compound  system  method  remark  result
clean Si(111)-2×2 with adatoms  reaction PH3(g) → PH2* + H* (dissociative adsorption; PH2 goes to the Si rest atom and H to the Si adatom) at an adatom and the nearest rest atom (bare Si and bare Si), 1.54 nm² cell  transition-state theory on rev-vdW-DF2//r2SCAN+rVV10  r2SCAN+rVV10 missed its lab check on barriers; the path was followed in a higher electronic state  base-10 logarithm of the per-site rate (s⁻¹, per free site) of barrier crossing from the gas at 1 Torr and 400 °C 3.5; base-10 logarithm of the per-site rate (s⁻¹, per free site) of barrier crossing from the gas at 1 Torr and 600 °C 3.2; base-10 logarithm of the per-site rate (s⁻¹, per free site) of barrier crossing from the gas at 1 Torr and 800 °C 3.0; base-10 logarithm of the per-site rate (s⁻¹, per free site) of barrier crossing from the gas at 1 Torr and 1000 °C 2.9
Ge(110):H  reaction BCl3(g) + H* → BCl2* + HCl(g) (exchange with a surface group; the two bonds swap partners) at a surface Ge atom, 1.36 nm² cell  transition-state theory on ωB97M-V//r2SCAN+rVV10 with a CCSD(T) cluster correction  not checked against measurements  base-10 logarithm of the per-site rate (s⁻¹, per free site) of barrier crossing from the gas at 1 Torr and 300 °C -12.8; base-10 logarithm of the per-site rate (s⁻¹, per free site) of barrier crossing from the gas at 1 Torr and 400 °C -10.5; base-10 logarithm of the per-site rate (s⁻¹, per free site) of barrier crossing from the gas at 1 Torr and 500 °C -8.8; base-10 logarithm of the rate constant (s⁻¹) at 300 °C, with the adsorbed state as the initial state -4.7; base-10 logarithm of the rate constant (s⁻¹) at 400 °C, with the adsorbed state as the initial state -2.1; base-10 logarithm of the rate constant (s⁻¹) at 500 °C, with the adsorbed state as the initial state -0.3
Si0.5Ge0.5(100) (2×1) reconstruction with one H on each atom of the dimers  etch step (*Ge)2(*SiH)GeH + HF(g) → (*Ge)(*SiH)GeHF + *GeH (HF breaking the Ge-Ge back bond), 1.22 nm² cell  transition-state theory on rev-vdW-DF2//r2SCAN+rVV10  r2SCAN+rVV10 missed its lab check on barriers; one random arrangement of the alloy  log10 of the rate per empty site in s⁻¹ for gas-phase reactant at 1 Torr crossing the barrier at 25 °C -19.2; log10 of the rate per empty site in s⁻¹ for gas-phase reactant at 1 Torr crossing the barrier at 250 °C -9.6; log10 of the rate per empty site in s⁻¹ for gas-phase reactant at 1 Torr crossing the barrier at 600 °C -4.4; base-10 logarithm of the forward rate constant in s⁻¹ at 25 °C, with the adsorbed state as the initial state -12.8; base-10 logarithm of the forward rate constant in s⁻¹ at 250 °C, with the adsorbed state as the initial state -2.3
NH2/NH-terminated β-Si3N4(0001) (6.0 and 6.0 nm⁻², respectively)  etch step (*N)2(*NH)Si(NH2) + HBr(g) → (*N)2(*NH)SiBr + NH3(g) (HBr replacing NH2), 1.50 nm² cell  transition-state theory on r2SCAN+rVV10  this method missed its lab check on barriers; a higher saddle may lie on the way; the saddle covers only a later part of the step  log10 of the rate per empty site in s⁻¹ for gas-phase reactant at 1 Torr crossing the barrier at 25 °C -12.2; log10 of the rate per empty site in s⁻¹ for gas-phase reactant at 1 Torr crossing the barrier at 250 °C -5.8; log10 of the rate per empty site in s⁻¹ for gas-phase reactant at 1 Torr crossing the barrier at 600 °C -2.4; log10 of the rate constant in reciprocal seconds for surmounting the barrier from the start of the path, at 25 °C -19.3; log10 of the rate constant in reciprocal seconds for surmounting the barrier from the start of the path, at 250 °C -5.4; log10 of the rate constant in reciprocal seconds for surmounting the barrier from the start of the path, at 600 °C 2.1
α-cristobalite SiO2(101) with 4.9 single silanols per nm²  etch step (*O)SiF3 + SF4(g) → *OSF3 + SiF4(g) (SF4 breaking the last Si-O back bond; once the site has reacted with 2 HF), 1.63 nm² cell  transition-state theory on HSE06-D3(BJ)//r2SCAN+rVV10  r2SCAN+rVV10 missed its lab check on barriers  log10 reaction rate (s⁻¹ per free site, from gas, 1 Torr, 25 °C) -14.0; log10 reaction rate (s⁻¹ per free site, from gas, 1 Torr, 250 °C) -8.6; log10 reaction rate (s⁻¹ per free site, from gas, 1 Torr, 600 °C) -5.5; log10 of the forward rate constant (s⁻¹) at 25 °C, starting from the adsorbed reactant -9.8; log10 of the forward rate constant (s⁻¹) at 250 °C, starting from the adsorbed reactant -1.3; log10 of the forward rate constant (s⁻¹) at 600 °C, starting from the adsorbed reactant 3.2
4H-SiC(0001), with one H on each top Si atom  etch step (*C)2SiF2 + HF(g) → (*C)SiF3 + *CH (HF breaking the Si-C back bond; once the site has reacted with 1 HF), 0.98 nm² cell  transition-state theory on HSE06-D3(BJ)//r2SCAN+rVV10  r2SCAN+rVV10 missed its lab check on barriers; on the hexagonally stacked one of this polytype's two terraces  log10 reaction rate (s⁻¹ per free site, from gas, 1 Torr, 25 °C) -30.5; log10 reaction rate (s⁻¹ per free site, from gas, 1 Torr, 250 °C) -16.4; log10 reaction rate (s⁻¹ per free site, from gas, 1 Torr, 600 °C) -8.8; log10 of the forward rate constant (s⁻¹) at 25 °C, starting from the adsorbed reactant -24.4; log10 of the forward rate constant (s⁻¹) at 250 °C, starting from the adsorbed reactant -9.2
clean Si(001)-(2×1) with one subsurface Ga atom just below the reaction site  reaction SiH2Cl2(g) → SiHCl2* + H* (dissociative adsorption) at the two atoms of one dimer (bare Si and bare Si), 2.36 nm² cell  transition-state theory on rev-vdW-DF2//r2SCAN+rVV10  r2SCAN+rVV10 missed its lab check on barriers  base-10 logarithm of the per-site rate (s⁻¹, per free site) of barrier crossing from the gas at 1 Torr and 400 °C 1.5; base-10 logarithm of the per-site rate (s⁻¹, per free site) of barrier crossing from the gas at 1 Torr and 600 °C 1.5; base-10 logarithm of the per-site rate (s⁻¹, per free site) of barrier crossing from the gas at 1 Torr and 800 °C 1.5; base-10 logarithm of the per-site rate (s⁻¹, per free site) of barrier crossing from the gas at 1 Torr and 1000 °C 1.6; base-10 logarithm of the rate constant (s⁻¹) at 400 °C, with the adsorbed state as the initial state 10.7; base-10 logarithm of the rate constant (s⁻¹) at 600 °C, with the adsorbed state as the initial state 11.0
GaN(0001)-(2×2)-Ga_ad, clean surface  reaction CH4(g) → CH3* + H* (dissociative adsorption; CH3 goes to the Ga rest atom and H to the Ga adatom) at an adatom and the nearest rest atom (bare Ga and bare Ga), 1.05 nm² cell  transition-state theory on HSE06-D3(BJ)//r2SCAN+rVV10  r2SCAN+rVV10 missed its lab check on barriers  base-10 logarithm of the per-site rate (s⁻¹, per free site) of barrier crossing from the gas at 1 Torr and 700 °C -1.2; base-10 logarithm of the per-site rate (s⁻¹, per free site) of barrier crossing from the gas at 1 Torr and 900 °C -0.3; base-10 logarithm of the per-site rate (s⁻¹, per free site) of barrier crossing from the gas at 1 Torr and 1100 °C 0.3